First-principles data

Within DD-PBE0, an interstitially incorporated N2 molecule in amorphous InGaZnO4 prepared by melt quenching at 270 K/ps (mean of void-adjacent sites) (remark: a learned potential made the glass; not checked against measurements; a lower hop is often missed; one hop doesn't show how mobile it is) is found to have a minimum activation energy for a single N2 diffusion jump in the 0 charge state of 1.93 eV.
Within hybrid DFT (HSE06), amorphous gallium zinc oxide (Ga:Zn = 5:1 in atomic ratio) with interstitial oxygen (averaged over sites) (remark: a learned potential made the glass; not checked against measurements; a lower hop is often missed) is found to have a lowest single-hop barrier (charge -2, the spare oxide ion moves on) of 1.04 eV.
amorphous indium gallium oxide (In:Ga = 1:2 in atomic ratio) with interstitial oxygen (mean over 4 sites with 2 In + 1 Ga around the defect's anion) was studied in hybrid DFT (HSE06) (remark: a learned potential made the glass; not checked against measurements; it may sooner change its charge at some sites; a lower hop is often missed), where its lowest single-hop barrier (charge -2, the spare oxide ion moves on) equals 1.05 eV.
Within HSE06 (relaxed in HSE06), interstitial H in amorphous Al-Sn-Zn oxide (Al:Sn:Zn = 1:2:4) (mean over sites) (remark: a learned potential made the glass; not checked against measurements; in r2SCAN it would probably ionise first at some sites) is found to have a lowest barrier for a single H hop between metal atoms, charge state -1 of 0.73 eV.
molecular O2 at an interstitial site in a-Ga-Zn-O (Ga:Zn atomic ratio 1:2) (mean of void-adjacent sites) was studied in DD-PBE0 (remark: a learned potential made the glass; not checked against measurements; it may sooner change its charge at most sites; a lower hop is often missed; one hop doesn't show how mobile it is; the sites that gave a value needn't be typical), where its minimum activation energy for a single O2 diffusion jump in the 0 charge state equals 1.54 eV.
interstitial H in amorphous In-Sn oxide (In:Sn = 5:1) (mean over sites) was studied in HSE06 (relaxed in HSE06) (remark: a learned potential made the glass; not checked against measurements; in r2SCAN it would probably ionise first at most sites; a larger cell would probably lower r2SCAN's barrier at some sites), where its lowest barrier for a single H hop between metal atoms, charge state -1 equals 0.82 eV.
Within hybrid DFT (HSE06), interstitial H in amorphous In-Ga-Zn oxide (In:Ga:Zn = 2:1:2) (mean over 4 sites with 2 In around the hydroxyl's O) (remark: a learned potential made the glass; not checked against measurements) is found to have a lowest single-hop barrier, charge +1, proton hopping to another O of 0.97 eV.
Within HSE06 (relaxed in HSE06), a substitutional fluorine impurity (F_O) in an amorphous oxide of In and Ga in the atomic ratio 1:1 (averaged over sites) (remark: a learned potential made the glass; not checked against measurements; a lower hop is often missed; one hop doesn't show how mobile it is) is found to have a lowest single-jump migration energy of F (charge +1) of 1.24 eV.
Within hybrid DFT (HSE06), H interstitial in 1:1:1 (In:Sn:Zn) amorphous In-Sn-Zn oxide (averaged over 3 sites with In1Zn1 surroundings) (remark: a learned potential made the glass; not checked against measurements; in r2SCAN it would probably ionise first at some sites; a larger cell would probably lower r2SCAN's barrier at some sites) is found to have a lowest barrier for a single H hop between metal atoms, charge state -1 of 1.67 eV.